InP (F-43m) with Ti on 3.12% of the In sites (6.1×10²⁰ cm⁻³), periodic array of neutral dopants, at the undoped r2SCAN+rVV10 lattice, site symmetry -42m, no spin-orbit coupling by LAK on r2SCAN geometries (remark: not checked against measurements; another form is close in energy, and other methods may prefer it) -> VBM energy of the doped crystal relative to the pristine VBM, after alignment at the host cores -0.083 eV, valence-band-edge spectral weight after doping 92 %, Ti contribution to the valence band maximum 2.8 %, VBM spin splitting (minority − majority) 0.009 eV, E_C(doped) − E_C(undoped) with the host cores aligned 0.057 eV, Bloch spectral weight of the CB edge 97 %
amorphous SiO2 of low density, reaction Si-O + H2 → Si-H + H-O of one molecule with one Si-O bond, mean over 3 typical bonds by PBE0-D3(BJ) on r2SCAN+rVV10 geometries (remark: the same calculation in r2SCAN+rVV10 missed its lab check on reaction energies; the glass is a bond-switching model; at some sites the attacked bond doesn't fully break) -> reaction energy relative to the gas-phase molecule and the pristine glass (negative = exothermic) 1.59 eV
gaseous SiH3F, name: fluorosilane by G0W0@ωB97X-D3(BJ)//ωB97X-D3(BJ) -> electron binding energy of occupied level 1, numbered downward from the highest with degenerate levels taken together 13.0 eV, electron binding energy of occupied level 2, numbered downward from the highest with degenerate levels taken together 16.3 eV, electron binding energy of occupied level 3, numbered downward from the highest with degenerate levels taken together 16.3 eV, electron binding energy of occupied level 4, numbered downward from the highest with degenerate levels taken together 19.5 eV
amorphous Ga2O3, O atom (neighbours Ga at 1.81 Å (which has 4 O), Ga at 1.87 Å (5 O), Ga at 2.01 Å (5 O); 2.74 Å from the defect) at an O vacancy with one H 2.1 Å away (charge 0; as H on metal; the missing O was bonded to 2 Ga; the metals nearest to the vacant site are Ga at 1.2 Å, Ga at 2.2 Å, Ga at 3.2 Å, Ga at 3.5 Å and Ga at 3.5 Å) by LAK on r2SCAN geometries (remark: not checked against measurements; a learned potential made the glass; this form is never the stable one in HSE06) -> ¹⁷O a_iso -34.0 MHz, ¹⁷O hyperfine tensor eigenvalue closest to zero -27.3 MHz, principal ¹⁷O HFCC (middle in magnitude) -27.8 MHz, ¹⁷O hyperfine principal value (largest in magnitude) -47.0 MHz
HI on Al/Sc-terminated Al3Sc(111) in the presence of preadsorbed iodine (6.0 × 10¹⁴ atoms/cm²), A = 1.16 nm² by rev-vdW-DF2 (remark: this method missed its lab check on clean surfaces) -> E_ads (negative if bound) -0.25 eV
amorphous SiOCN containing 11 atomic percent hydrogen (modeled as Si40O40N18C10H14), reaction Si-C + CH3OH → Si-OCH3 + H-C of one molecule with one Si-C bond, one 1.91 Å bond chosen for a low-energy saddle point, first shell 1 O + 3 C around the attacked Si and 4 Si around the leaving C, whose remaining bonds make angles of 106°, 107° and 122° with that bond by PBE0-D3(BJ) on r2SCAN+rVV10 geometries (remark: barely checked against measurements; the glass is a bond-switching model; probably about 0.2 eV too low, to judge by coupled cluster on molecules) -> ΔE‡ (relative to the separated gas molecule and glass) 1.19 eV, barrier to reaction from the molecule's energetically most favourable state beside the bond 1.77 eV
C_O + H near the interface of amorphous HfO2 on amorphous InGaZnO4, in the amorphous InGaZnO4, 1.0 Å away from interface 2 by HISS (remark: one site in one model; not checked against measurements) -> energy gain on capture of a free H atom (positive if bound) without change of the charge state 0 2.54 eV, energy gain on capture of a free H atom (positive if bound) without change of the charge state -1 3.77 eV
amorphous phase of In-Ga-Zn-O with 3:2:1 cation stoichiometry, Ga atom (bonded to 4 O at 1.83 to 1.89 Å) (the lower in coupling of 2 such), pristine, quenched model 7 by r2SCAN with semicore states (remark: such values missed their lab check; a learned potential made the glass) -> ⁷¹Ga QCC (C_Q) -14.9 MHz
one Sn atom on free-standing monolayer 1H-MoTe2 with one Te vacancy in the upper face, where it lands from above, in a periodic sheet of 62 atoms by HSE06+rVV10 on r2SCAN+rVV10 geometries -> HOMO energy relative to the vacuum level on the atom's side -5.37 eV, ε_LUMO relative to E_vac on the atom's side -4.40 eV
first intermediate of Si–N bond scission in SiF3-NHCH3 (SiCN cluster model) by aqueous HF2⁻, 3 further explicit waters, etchant at 1 mol/L, associative path; at this point: adduct by B3LYP-D4/C-PCM -> Si(central)–N(leaving) bond length 1.729 Å
Ru(0001) fully covered with fcc-site H, surface Ru atom (bonded to 3 H and 9 Ru, and to Si of the adsorbate; 0.3 Å above the adsorbate-free surface's top heavy atom; one of 2 alike) beside reacted SiH2(NEt2)2 (turned into C8H23N2Si (with H from the slab, on Ru)), surface coverage 0.63 nm⁻² by r2SCAN+rVV10 (remark: other products may be lower) -> smallest bonded Ru–H distance 1.68 Å, distance from Ru to its farthest bonded H neighbor 1.88 Å, shortest Ru-Ru bond distance 2.70 Å, maximum bond distance r_max(Ru–Ru) 2.86 Å, length of the Ru-Si bond to the adsorbed species 2.34 Å
dissociation of adsorbed cyclo[CCH2CHCHCCH2CHCH] into cyclo[CCH2CHCHCCHCHCH]* and H* on Rh(100) by r2SCAN+rVV10//rev-vdW-DF2 (remark: the same calculation in rev-vdW-DF2 missed its lab check) -> activation energy from the adsorbed reactant 0.53 eV
4H-silicon carbide, Os dopant on a Si site, 4H polytype, charge +2, spin 1, on the quasi-cubic site of Si, about C3v symmetry, nucleus: Si with 4 C at 1.87 to 1.94 Å, 3.16 Å from the atom with the most spin, mean of 9 alike by DFT-HSE06 (remark: the isotropic part lacks core polarization) -> smallest-magnitude principal value of the ²⁹Si hyperfine tensor -13.8 MHz, middle principal silicon-29 HFC value by magnitude -14.0 MHz, largest-magnitude principal value of the ²⁹Si hyperfine tensor -22.2 MHz
Ni adatom on Ni/Si-terminated δ-Ni2Si(011), lowest-energy termination, no surface reconstruction by DFT-PBEsol (remark: the same calculation in r2SCAN missed its lab check on pure metals' adatoms; a lower path may exist; may depend on the cell's size; this ideal face wouldn't be stable in equilibrium) -> E_m⊥, migration barrier perpendicular to the [100] direction 1.15 eV
periodic (111) heterostructure of alternating BaTiO3 and CaTiO3 perovskite layers, 3/1 cation-plane period, relaxed to zero stress, P1 symmetry, pseudocubic axes a ≤ b ≤ c, monodomain at 0 K with the strain fixed by r2SCAN+rVV10 with PBEsol's Born charges and ε∞ (remark: this method missed its lab check; the cell is polar, so this may be a frozen ferroelectric's response) -> minimum eigenvalue of the total (electronic + ionic) dielectric tensor 25.0, middle eigenvalue of ε_static 180, static relative permittivity ε_r (maximum principal value) 358
amorphous In2O3, In atom (bonded to 5 O; to 6 O without the defect; 2.82 Å from the defect) at an O vacancy (charge 0; the missing O was bonded to 4 In; nearest metals In at 1.9 Å, In at 2.1 Å, In at 2.3 Å, In at 2.8 Å and In at 3.9 Å) by LAK on r2SCAN geometries (remark: such values missed their lab check, which had only other elements; a learned potential made the glass; the structure isn't a minimum in HSE06; it may ionize in a larger cell) -> nuclear quadrupole interaction constant C_Q(¹¹⁵In) 289 MHz